aqueous reaction with reactants H2O2 and Ge(OH)(GeH3)2(SiH3) and products H2O and Ge(OH)(GeH3)(SiH3)(OGeH3), in pure water, 1 M undissociated molecules, continuum solvation only | PBE0-D3(BJ)/SMD//B3LYP-D4 (remark: checked against only a few measurements) | Gibbs free energy of reaction at 25 °C -344.4 kJ/mol
aqueous reaction with reactants CH3C(O)OOH and SiH2F(GeH3) and products CH3COOH and SiHF(OH)(GeH3), in pure water, 1 M undissociated molecules, continuum solvation only | DLPNO-CCSD(T)/CBS//B3LYP-D4 plus ωB97M-V/SMD solvation (remark: checked against only a few measurements) | Gibbs free energy of reaction at 25 °C -451.8 kJ/mol
aqueous reaction H3PO4 + Al(OH)2(NHAl(OH)2(H2O))(H2O) → P(O)(OH)2(OAl(OH)2(H2O)) + Al(OH)2(NH2)(H2O), in pure water, 1 M undissociated molecules, continuum solvation only | r2SCAN-D4/SMD//B3LYP-D4 (remark: checked against only a few measurements) | Gibbs free energy of reaction at 25 °C -70.6 kJ/mol
aqueous reaction with reactants H2O and SiH(SiH3)(OSiH3)2 and products Si(OH)(SiH3)(OSiH3)2 and H2, in pure water, 1 M undissociated molecules, continuum solvation only | ωB97M-V/C-PCM//B3LYP-D4 (remark: checked against only a few measurements) | Gibbs free energy of reaction at 25 °C -98.9 kJ/mol
aqueous reaction with reactants HF and GeH2(SiH3)2 and products GeH2F(SiH3) and SiH4, in pure water, 1 M undissociated molecules, continuum solvation only | DLPNO-CCSD(T)/CBS//B3LYP-D4 plus ωB97M-V/SMD solvation (remark: checked against only a few measurements; the continuum hydrates HF too weakly) | Gibbs free energy of reaction at 25 °C -23.0 kJ/mol
aqueous reaction H10N6Si4 (SMILES N1[SiH]2N[SiH]3N[SiH]1N[SiH](N2)N3) + H2O → H12N6OSi4 (SMILES N[SiH]1N[SiH]2N[SiH](O)N[SiH](N1)N2), in pure water, 1 M undissociated molecules, continuum solvation only | DLPNO-CCSD(T)/CBS//B3LYP-D4 plus ωB97M-V/SMD solvation (remark: checked against only a few measurements) | Gibbs free energy of reaction at 25 °C -86.5 kJ/mol
SiF3(NH2) + H3PO4 → NH3 + SiF3(OP(O)(OH)2) in aqueous solution, in pure water, 1 M undissociated molecules, continuum solvation only | ωB97M-V/C-PCM//B3LYP-D4 (remark: checked against only a few measurements) | Gibbs free energy of reaction at 25 °C -12.3 kJ/mol
aqueous reaction H2O + H16OSi10 (SMILES O[Si]12[SiH2][SiH]3[SiH2][SiH]([SiH2][SiH]([SiH2]3)[SiH2]1)[SiH2]2) → H18O2Si10 (SMILES O[Si]1(O)[SiH2][SiH]2[SiH2][SiH]([SiH3])[SiH2][SiH]([SiH2]2)[SiH2]1), in pure water, 1 M undissociated molecules, continuum solvation only | ωB97M-V/SMD//B3LYP-D4 (remark: checked against only a few measurements) | Gibbs free energy of reaction at 25 °C -58.8 kJ/mol | electronic reaction energy ΔE -76.6 kJ/mol
aqueous reaction CH3C(O)OOH + H14OSi9 (SMILES O[Si]12[SiH2][SiH]3[SiH2][SiH]([SiH2][SiH]1[SiH2]3)[SiH2]2) → CH3COOH + H14O2Si9 (SMILES O[Si]12O[SiH2][SiH]3[SiH2][SiH]([SiH2][SiH]1[SiH2]3)[SiH2]2), in pure water, 1 M undissociated molecules, continuum solvation only | DLPNO-CCSD(T)/CBS//B3LYP-D4 plus ωB97M-V/SMD solvation (remark: checked against only a few measurements) | Gibbs free energy of reaction at 25 °C -514.2 kJ/mol
aqueous reaction H2O + H6N2O2Si2 (SMILES O[Si]1(O)N[SiH2]N1) → Si(OH)3(NHSiH2NH2), in pure water, 1 M undissociated molecules, continuum solvation only | PBE0-D3(BJ)/SMD//B3LYP-D4 (remark: checked against only a few measurements) | Gibbs free energy of reaction at 25 °C -90.3 kJ/mol
aqueous reaction with reactants H2O2 and SiH2(OH)(AsH2) and products H2O and SiH2(OH)(OAsH2), in pure water, 1 M undissociated molecules, continuum solvation only | ωB97M-V/SMD//B3LYP-D4 (remark: checked against only a few measurements) | Gibbs free energy of reaction at 25 °C -388.3 kJ/mol | electronic reaction energy ΔE -403.8 kJ/mol
the aqueous reaction HF + H14Si9 (SMILES [SiH2]1[SiH]2[SiH2][SiH]3[SiH2][SiH]1[SiH2][SiH]3[SiH2]2) → H13FSi9 (SMILES F[Si]12[SiH2][SiH]3[SiH2][SiH]([SiH2][SiH]1[SiH2]3)[SiH2]2) + H2, undissociated molecules at 1 mol/L in pure water, no explicit solvent | PBE0-D3(BJ)/SMD//B3LYP-D4 (remark: checked against only a few measurements; the continuum hydrates HF too weakly) | Gibbs free energy of reaction at 25 °C -58.8 kJ/mol
the aqueous reaction H2O + Si(SiH3)4 → Si(OH)(SiH3)3 + SiH4, undissociated molecules at 1 mol/L in pure water, no explicit solvent | r2SCAN-D4/SMD//B3LYP-D4 (remark: checked against only a few measurements) | Gibbs free energy of reaction at 25 °C -39.5 kJ/mol
the aqueous reaction H2O + SiF(OH)2(OSiH3) → HF + Si(OH)3(OSiH3), undissociated molecules at 1 mol/L in pure water, no explicit solvent | r2SCAN-D4/SMD//B3LYP-D4 (remark: checked against only a few measurements; the continuum hydrates HF too weakly) | Gibbs free energy of reaction at 25 °C 34.9 kJ/mol
aqueous reaction with reactants H2O and SiF(OH)2(OSiH3) and products SiH3(OH) and SiF(OH)3, in pure water, 1 M undissociated molecules, continuum solvation only | ωB97M-V/SMD//B3LYP-D4 (remark: checked against only a few measurements) | Gibbs free energy of reaction at 25 °C 3.5 kJ/mol | electronic reaction energy ΔE 18.3 kJ/mol
aqueous reaction with reactants Si(NH2)3(NHCH3) and HF and products CH3(NH2) and SiF(NH2)3, in pure water, 1 M undissociated molecules, continuum solvation only | DLPNO-CCSD(T)/CBS//B3LYP-D4 plus ωB97M-V/SMD solvation (remark: checked against only a few measurements; the continuum hydrates HF too weakly) | Gibbs free energy of reaction at 25 °C -100.8 kJ/mol